DFT results

With PBEsol ΔSCF on r2SCAN geometries, we obtain for a C-for-N substitution in β-silicon nitride (space group P6₃/m) (charge -1, on the N site with 3 Si at 1.73 to 1.74 Å, atom: Si with 1 C at 1.74 Å and 3 N at 1.76 Å, 1.7 Å from the defect) (remark: such values missed their lab check; the frozen core may make Si's shifts 10 to 20% too large) a Si 2p BE shift vs. pristine crystal of -1.46 eV.

Calculations on the gas-phase reaction TaEtCl4 → TaHCl4 + C2H4 with CCSD(T)//PBE0-D3(BJ) (remark: not checked against measurements) yield a ΔH_298K for the reaction of 120.6 kJ mol⁻¹.